Calculated properties

| crystal | space group | system | functional | remark | result |
|---|---|---|---|---|---|
| non-crystalline In-Ga oxide of metal composition In:Ga = 2:1 | - | In atom (bonded to 6 O at 2.12 to 2.25 Å), defect-free, quenched sample 8 | HSE06 on r²SCAN geometries | such values missed their lab check, which had only other elements; a learned potential made the glass | quadrupole coupling C_Q of ¹¹⁵In -127 MHz |
| Pt in place of one Ni atom 0.1 Å below the Ni/Si-terminated NiSi(010) surface | - | axes b < a < c | rev-vdW-DF2 | this method missed its lab check on pure metals | substitution energy (Pt taken from solid Pt, Ni returned to ferromagnetic solid Ni) -0.48 eV; segregation energy (from the like site 5.0 Å deep, negative if this site is favored) -0.31 eV |
| alpha-Ge | - | (Si_Ge + Li_i) complex, at the measured lattice, charge +1, C2v symmetry, local vibrational mode: the 4th highest of 6, shared by the defect's Si and Li | r2SCAN meta-GGA | - | harmonic wavenumber 380 cm-1; harmonic wavenumber (⁶Li in place of ⁷Li at the defect's Li) 401 cm-1; harmonic wavenumber (³⁰Si in place of ²⁸Si at the defect's Si) 378 cm-1 |
| gaseous AsH2(OEt) | - | name: ethoxyarsine | binary-encounter-Bethe (BEB) theory on G0W0 levels//ωB97X-D3(BJ) | not checked against measurements | total electron-impact ionization cross section at 12 eV 0.439 Å²; total electron-impact ionization cross section at 15 eV 1.75 Å²; total electron-impact ionization cross section at 20 eV 4.49 Å²; total electron-impact ionization cross section at 30 eV 8.50 Å²; total electron-impact ionization cross section at 50 eV 11.6 Å²; total electron-impact ionization cross section at 70 eV 12.3 Å² |
| cubic NiAl | Pm-3m | I bound to the Al vacancy, I next to 8 Ni and 6 Al | r2SCAN meta-GGA | - | shortest I-Ni distance 2.59 Å; shortest I-Al distance 2.96 Å; distance of I from the nearest ideal Al site (a vacated one) 0.00 Å |
| adsorbate-free Si(111) (2×2) surface with adatoms and rest atoms | - | Cl atom (in Cl3Si; bonded to Si; one of 3 alike) of reacted SiCl4 (split into Cl3Si (on Si) and Cl (on Si)), coverage 0.65 per nm² | HSE06 ΔSCF on r²SCAN+rVV10 geometries | not checked against measurements; the real surface's full reconstruction is left out; other products may be lower | core-level Cl 2p3/2 binding-energy shift (relative to Cl bonded to Si in gaseous SiCl4) -2.14 eV |
| SiH2I2 adsorbed on Si-terminated Mo3Si(110) precovered with 8.9 Cl per nm² | - | 1.35 nm² cell | rev-vdW-DF2 | it may split as it lands | net Bader charge on the adsorbate 0.05 e; work function change on adsorption -0.06 eV; highest harmonic wavenumber of the adsorbate 2201 cm-1 |
| NH3 on η2-CuAl(001) with mixed Al/Cu termination (cell axes ordered b < c < a) | - | - | RPBE//rev-vdW-DF2 | the same calculation in rev-vdW-DF2 missed its lab check | adsorption energy (negative if bound) -0.74 eV |